Relaxed structures from a DFT study of the step O-H* + SiMe3(NMe2) → O-SiMe3* + HNMe2 on α-quartz SiO2(0001) with 9.7 geminal silanols per nm²

They can include metastable forms, forms that only their symmetry keeps from distorting, and reference structures, such as a clean host or a free molecule. Many lattices were held, and may come from another functional. Learned potentials proposed many of the starting structures, and made any amorphous part.

A slab (3 C, 36 H, 84 O and 36 Si atoms), relaxed in r2SCAN+rVV10 with the first 56 atoms held:
159
Lattice="12.8783 0 0 -6.4392 11.153 0 0 0 23" pbc="T T F"
O 4.898 0.035 4.75
H 0.004 0.703 4.759
O 0.299 1.628 4.75
H 8.283 2.296 4.759
O 8.578 3.221 4.75
H 3.683 3.89 4.759
O 3.978 4.815 4.75
H -0.916 5.483 4.759
O -0.621 6.408 4.75
H 7.363 7.076 4.759
O 7.658 8.001 4.75
H 2.764 8.669 4.759
O 3.058 9.595 4.75
H -1.836 10.263 4.759
H 6.634 0.006 4.942
H 2.035 1.599 4.942
H 10.314 3.192 4.942
H 5.714 4.786 4.942
H 1.115 6.379 4.942
H -3.484 7.972 4.942
H 4.794 9.565 4.942
O 7.541 0.274 5.191
O 2.942 1.867 5.191
O -1.658 3.46 5.191
O 6.621 5.053 5.191
O 2.022 6.647 5.191
O -2.578 8.24 5.191
O 5.701 9.833 5.191
Si 4.106 0.968 5.848
Si -0.493 2.562 5.848
Si 7.786 4.155 5.848
Si 3.187 5.748 5.848
Si -1.413 7.341 5.848
Si 6.866 8.935 5.848
Si 2.267 10.528 5.848
O 9.677 0.513 6.447
O 5.077 2.107 6.447
O 0.478 3.7 6.447
O 8.757 5.293 6.447
O 4.157 6.887 6.447
O -0.442 8.48 6.447
O -5.042 10.073 6.447
O -0.869 1.538 7.041
O 7.41 3.131 7.041
O 2.81 4.724 7.041
O -1.789 6.317 7.041
O 6.49 7.911 7.041
O 1.891 9.504 7.041
O -2.709 11.097 7.041
Si 10.744 0.739 7.64
Si 6.144 2.333 7.64
Si 1.545 3.926 7.64
Si -3.054 5.519 7.64
Si 5.225 7.113 7.64
Si 0.625 8.706 7.64
Si -3.974 10.299 7.64
O 6.617 0.912 8.238
O 2.019 2.512 8.248
O 10.293 4.097 8.235
O 5.701 5.692 8.232
O 1.095 7.286 8.237
O -3.492 8.883 8.239
O 4.796 10.47 8.216
O 10.066 1.567 8.849
O 5.465 3.165 8.845
O 0.859 4.769 8.844
O 9.154 6.359 8.85
O 4.534 7.941 8.839
O -0.054 9.538 8.848
O -4.661 11.135 8.839
Si 10.021 3.064 9.449
Si 5.426 4.661 9.444
Si 4.494 9.441 9.425
Si -0.106 11.033 9.449
Si 1.737 1.471 9.454
Si 0.826 6.262 9.458
Si -3.764 7.854 9.456
O 4.872 0.081 10.109
O 0.277 1.679 10.115
O 8.561 3.26 10.114
O 3.972 4.863 10.118
O 7.654 8.066 10.118
O 3.028 9.674 10.055
O -0.607 6.498 10.167
O 7.461 0.115 10.587
O 2.868 1.693 10.589
O -1.72 3.305 10.574
O 6.567 4.899 10.566
O 1.979 6.498 10.568
O -2.629 8.096 10.585
O 5.611 9.66 10.57
Si 4.164 0.992 11.244
Si -0.422 2.615 11.235
Si 7.862 4.205 11.226
Si 3.272 5.805 11.231
Si 6.929 9.003 11.221
Si 2.344 10.584 11.202
Si -1.337 7.427 11.28
O 9.849 0.529 11.713
O 0.656 3.701 11.742
O 8.945 5.286 11.726
O 4.348 6.894 11.735
O -4.921 10.141 11.708
O 5.234 2.089 11.752
O -0.291 8.529 11.828
O 3.726 0.137 12.543
O -0.874 1.782 12.545
O 7.401 3.378 12.537
O 2.822 4.971 12.541
O 6.507 8.161 12.539
O 1.952 9.705 12.496
O -1.804 6.571 12.57
Si 10.752 0.872 13.017
Si 6.16 2.462 13.026
Si 1.577 4.059 13.028
Si -3.039 5.639 13.036
Si 5.264 7.248 13.026
Si -4.004 10.432 13.019
Si 0.714 8.83 13.065
O 6.925 1.218 13.731
O -2.273 4.39 13.73
O 6.005 5.99 13.729
O 1.453 7.544 13.721
O -3.411 9.134 13.745
O 5.048 10.773 13.732
O 2.319 2.819 13.752
H 6.543 0.328 13.866
H 1.919 1.935 13.91
H 10.191 3.526 13.929
H 5.585 5.128 13.925
H 1.036 6.669 13.876
H -3.84 8.267 13.865
H 4.64 9.904 13.921
H 0.597 0.048 14.034
O 1.55 0.246 14.011
H 8.864 1.581 13.993
O 9.822 1.762 14.03
H 4.287 3.16 14.036
H -0.305 4.782 14.012
O 0.653 4.965 14.036
H 7.92 6.262 14.013
H 3.381 7.924 14.013
O 4.335 8.126 14.049
O 5.245 3.349 14.054
O 8.872 6.475 14.056
O -0.067 9.716 14.175
H -1.976 7.665 15.486
Si -0.39 9.525 15.817
H -2.547 10.728 15.753
H -0.362 7.044 15.894
H 5.236 0.706 16.01
C -1.091 7.831 16.106
C -1.591 10.868 16.263
H 1.96 8.997 16.394
H 1.662 10.74 16.48
C 1.233 9.757 16.698
H -1.396 7.718 17.151
H -1.787 10.861 17.34
H 1.113 9.683 17.783

A slab (3 C, 36 H, 84 O and 36 Si atoms), relaxed in rev-vdW-DF2 with the first 56 atoms held:
159
Lattice="12.8783 0 0 -6.4392 11.153 0 0 0 23" pbc="T T F"
O 4.898 0.035 4.75
H 0.004 0.703 4.759
O 0.299 1.628 4.75
H 8.283 2.296 4.759
O 8.578 3.221 4.75
H 3.683 3.89 4.759
O 3.978 4.815 4.75
H -0.916 5.483 4.759
O -0.621 6.408 4.75
H 7.363 7.076 4.759
O 7.658 8.001 4.75
H 2.764 8.669 4.759
O 3.058 9.595 4.75
H -1.836 10.263 4.759
H 6.634 0.006 4.942
H 2.035 1.599 4.942
H 10.314 3.192 4.942
H 5.714 4.786 4.942
H 1.115 6.379 4.942
H -3.484 7.972 4.942
H 4.794 9.565 4.942
O 7.541 0.274 5.191
O 2.942 1.867 5.191
O -1.658 3.46 5.191
O 6.621 5.053 5.191
O 2.022 6.647 5.191
O -2.578 8.24 5.191
O 5.701 9.833 5.191
Si 4.106 0.968 5.848
Si -0.493 2.562 5.848
Si 7.786 4.155 5.848
Si 3.187 5.748 5.848
Si -1.413 7.341 5.848
Si 6.866 8.935 5.848
Si 2.267 10.528 5.848
O 9.677 0.513 6.447
O 5.077 2.107 6.447
O 0.478 3.7 6.447
O 8.757 5.293 6.447
O 4.157 6.887 6.447
O -0.442 8.48 6.447
O -5.042 10.073 6.447
O -0.869 1.538 7.041
O 7.41 3.131 7.041
O 2.81 4.724 7.041
O -1.789 6.317 7.041
O 6.49 7.911 7.041
O 1.891 9.504 7.041
O -2.709 11.097 7.041
Si 10.744 0.739 7.64
Si 6.144 2.333 7.64
Si 1.545 3.926 7.64
Si -3.054 5.519 7.64
Si 5.225 7.113 7.64
Si 0.625 8.706 7.64
Si -3.974 10.299 7.64
O 6.628 0.901 8.238
O 10.304 4.085 8.235
O 5.711 5.68 8.231
O 1.104 7.275 8.239
O -3.482 8.872 8.241
O 4.805 10.458 8.218
O 2.031 2.501 8.251
O 10.059 1.554 8.872
O 5.458 3.151 8.869
O 0.85 4.756 8.866
O 9.149 6.345 8.874
O 4.528 7.927 8.863
O -0.061 9.524 8.871
O -4.668 11.12 8.862
Si 4.488 9.441 9.448
Si 1.73 1.47 9.477
Si 10.015 3.064 9.47
Si 5.419 4.66 9.465
Si 0.817 6.262 9.482
Si -3.771 7.854 9.48
Si -0.113 11.032 9.471
O 4.85 0.079 10.127
O 0.253 1.677 10.131
O 8.538 3.259 10.13
O 3.948 4.863 10.133
O 7.63 8.065 10.136
O 3.005 9.672 10.074
O -0.63 6.5 10.191
O 7.444 0.132 10.633
O 2.851 1.707 10.638
O -1.736 3.323 10.619
O 6.551 4.918 10.61
O 1.962 6.515 10.615
O -2.648 8.115 10.634
O 5.593 9.678 10.618
Si 2.339 10.59 11.243
Si 4.159 0.995 11.287
Si -0.427 2.62 11.274
Si 7.857 4.214 11.264
Si 3.267 5.812 11.27
Si -1.344 7.437 11.327
Si 6.923 9.009 11.263
O -4.914 10.153 11.748
O 9.859 0.54 11.751
O 5.242 2.099 11.79
O 0.669 3.709 11.775
O 8.957 5.298 11.761
O 4.356 6.906 11.771
O -0.291 8.549 11.876
O 3.739 0.139 12.608
O -0.864 1.792 12.608
O 7.409 3.393 12.599
O 2.834 4.98 12.603
O -1.797 6.584 12.639
O 6.515 8.17 12.603
O 1.961 9.716 12.561
Si 10.751 0.875 13.08
Si 6.16 2.465 13.087
Si 1.578 4.059 13.088
Si -3.043 5.64 13.1
Si 5.26 7.251 13.089
Si 0.71 8.839 13.136
Si -4.004 10.43 13.085
O 6.941 1.221 13.803
O 2.33 2.819 13.829
O -2.265 4.391 13.808
O 6.009 5.988 13.807
O 1.455 7.548 13.806
O -3.411 9.127 13.827
O 5.057 10.775 13.811
H -3.847 8.249 13.938
H 6.558 0.318 13.951
H 1.919 1.924 13.993
H 10.194 3.513 14.002
H 5.582 5.113 13.999
H 1.031 6.66 13.955
H 4.641 9.895 14.001
H 0.579 0.049 14.111
O 1.543 0.255 14.084
H 8.84 1.579 14.063
O 9.809 1.771 14.098
H 4.263 3.155 14.106
O 5.232 3.355 14.123
H -0.33 4.776 14.077
O 0.638 4.972 14.099
H 7.889 6.25 14.084
O 8.851 6.477 14.125
H 3.354 7.92 14.086
O 4.319 8.136 14.117
O -0.072 9.738 14.256
H -1.985 7.666 15.615
Si -0.382 9.54 15.921
H -2.557 10.743 15.866
H -0.353 7.041 16.013
H 5.236 0.736 16.117
C -1.085 7.837 16.226
C -1.591 10.889 16.374
H 1.987 9.004 16.49
H 1.693 10.763 16.562
C 1.259 9.775 16.792
H -1.378 7.738 17.286
H -1.779 10.878 17.461
H 1.14 9.71 17.886

A slab (3 C, 36 H, 84 O and 36 Si atoms), relaxed in PBEsol with the first 56 atoms held:
159
Lattice="12.8783 0 0 -6.4392 11.153 0 0 0 23" pbc="T T F"
O 4.898 0.035 4.75
H 0.004 0.703 4.759
O 0.299 1.628 4.75
H 8.283 2.296 4.759
O 8.578 3.221 4.75
H 3.683 3.89 4.759
O 3.978 4.815 4.75
H -0.916 5.483 4.759
O -0.621 6.408 4.75
H 7.363 7.076 4.759
O 7.658 8.001 4.75
H 2.764 8.669 4.759
O 3.058 9.595 4.75
H -1.836 10.263 4.759
H 6.634 0.006 4.942
H 2.035 1.599 4.942
H 10.314 3.192 4.942
H 5.714 4.786 4.942
H 1.115 6.379 4.942
H -3.484 7.972 4.942
H 4.794 9.565 4.942
O 7.541 0.274 5.191
O 2.942 1.867 5.191
O -1.658 3.46 5.191
O 6.621 5.053 5.191
O 2.022 6.647 5.191
O -2.578 8.24 5.191
O 5.701 9.833 5.191
Si 4.106 0.968 5.848
Si -0.493 2.562 5.848
Si 7.786 4.155 5.848
Si 3.187 5.748 5.848
Si -1.413 7.341 5.848
Si 6.866 8.935 5.848
Si 2.267 10.528 5.848
O 9.677 0.513 6.447
O 5.077 2.107 6.447
O 0.478 3.7 6.447
O 8.757 5.293 6.447
O 4.157 6.887 6.447
O -0.442 8.48 6.447
O -5.042 10.073 6.447
O -0.869 1.538 7.041
O 7.41 3.131 7.041
O 2.81 4.724 7.041
O -1.789 6.317 7.041
O 6.49 7.911 7.041
O 1.891 9.504 7.041
O -2.709 11.097 7.041
Si 10.744 0.739 7.64
Si 6.144 2.333 7.64
Si 1.545 3.926 7.64
Si -3.054 5.519 7.64
Si 5.225 7.113 7.64
Si 0.625 8.706 7.64
Si -3.974 10.299 7.64
O 6.616 0.907 8.248
O 10.298 4.092 8.242
O 5.706 5.687 8.237
O 1.1 7.282 8.244
O 4.803 10.465 8.223
O 2.028 2.514 8.27
O -3.483 8.882 8.252
O 10.069 1.561 8.865
O 5.466 3.159 8.862
O 0.856 4.769 8.857
O 9.164 6.357 8.868
O 4.533 7.935 8.854
O -0.053 9.531 8.865
O -4.661 11.132 8.853
Si 4.505 9.441 9.446
Si 1.752 1.47 9.487
Si 10.035 3.064 9.473
Si 5.438 4.66 9.466
Si 0.842 6.267 9.485
Si -3.744 7.857 9.487
Si -0.099 11.031 9.476
O 3.036 9.668 10.092
O 4.88 0.058 10.161
O 0.29 1.669 10.166
O 8.571 3.246 10.153
O 3.984 4.847 10.161
O -0.577 6.508 10.236
O 7.671 8.057 10.166
O 7.474 0.124 10.616
O 2.887 1.686 10.632
O -1.699 3.317 10.598
O 6.587 4.91 10.586
O 2.01 6.512 10.588
O -2.604 8.111 10.62
O 5.625 9.663 10.597
Si 2.357 10.587 11.245
Si 4.171 0.965 11.31
Si -0.41 2.617 11.285
Si 7.874 4.204 11.265
Si 3.292 5.807 11.274
Si -1.32 7.439 11.349
Si 6.939 9.001 11.27
O 9.862 0.54 11.76
O 5.248 2.059 11.834
O 0.673 3.707 11.8
O 8.964 5.286 11.77
O 4.376 6.895 11.783
O -4.917 10.15 11.765
O -0.296 8.552 11.942
O 3.725 0.114 12.62
O -0.877 1.808 12.615
O 7.4 3.399 12.594
O 2.831 4.997 12.604
O -1.81 6.594 12.646
O 6.515 8.176 12.606
O 1.966 9.723 12.558
Si 10.733 0.906 13.09
Si 6.159 2.484 13.111
Si 1.575 4.09 13.102
Si -3.061 5.664 13.109
Si 5.26 7.269 13.1
Si -4.046 10.461 13.113
Si 0.729 8.862 13.172
O 6.948 1.281 13.879
O 2.314 2.873 13.882
O -2.305 4.436 13.864
O 6 6.027 13.853
O 1.475 7.581 13.851
O 5.017 10.825 13.862
H 6.61 0.35 14.004
O 1.516 0.373 14.029
H 8.816 1.649 14.037
H 1.921 1.95 13.986
H 10.178 3.527 13.997
H 5.597 5.123 13.996
H 7.859 6.317 14.047
H 1.064 6.672 13.963
H -3.886 8.256 13.955
O -3.559 9.196 13.971
H 4.636 9.911 13.988
H 0.551 0.166 14.081
O 9.789 1.846 14.062
H 4.253 3.224 14.077
O 5.226 3.421 14.097
H -0.334 4.853 14.052
O 0.637 5.047 14.071
O 8.825 6.553 14.076
H 3.346 7.966 14.057
O 4.313 8.19 14.086
O -0.007 9.797 14.295
H -1.99 7.771 15.64
H -2.478 10.794 15.904
H -0.366 7.08 15.978
Si -0.324 9.576 15.957
H 5.324 0.778 16.175
C -1.067 7.893 16.231
C -1.512 10.93 16.419
H 2.022 8.984 16.541
H 1.76 10.748 16.655
C 1.304 9.763 16.849
H -1.335 7.776 17.296
H -1.706 10.907 17.505
H 1.161 9.671 17.94
